{"formula": "amorphous mixed oxide of indium, gallium and zinc in the atomic proportions 1:2:1", "case": "O atom (neighbours Ga at 1.77 Å (which has 3 O), Zn at 1.98 Å (4 O), In at 2.10 Å (5 O); 3.03 Å from the defect) at an O vacancy (charge 0; the missing O was bonded to 1 In and 2 Ga; nearest metals Ga at 1.6 Å, In at 1.9 Å, Ga at 2.4 Å, Zn at 2.8 Å and In at 3.6 Å), broadening width 1 eV, energies corrected to reproduce the experimental peak in ZnO", "xc": "LAK with a full core hole on r2SCAN geometries", "remark": "such values missed their lab check; a learned potential made the glass", "X-ray absorption onset E_onset at the O K edge (0.25 Mb criterion) [eV]": 531.47, "intensity-weighted mean energy of the O K-edge absorption (528–548 eV) [eV]": 538.61, "photon energy of the 1st of 3 absorption maxima at the oxygen K edge [eV]": 532.7, "hν at the 2nd of 3 O K-edge absorption maxima [eV]": 537.4, "oxygen K-edge NEXAFS peak position (3rd peak out of 3) [eV]": 540.3}